Simulation summary

At the DFT (r2SCAN) level, InGaZnO₄ in the R3m structure with 25% Sb occupancy of the Zn positions (dopant density 3.1×10²¹ cm⁻³) (crystal with Ga and Zn in separate layers, periodic array of neutral dopants, at the undoped r2SCAN lattice, a competing form, site symmetry m) (remark: not checked against measurements) shows a relative energy versus the ground-state form with site point symmetry 1 of 0.16 eV, an average Sb nearest-neighbor distance of 2.133 Å, a shortest distance from Sb to an atom in its first coordination shell of 2.072 Å, a longest first-neighbour distance around the antimony atom of 2.159 Å and a Sb offset from the regular lattice position of 0.32 Å.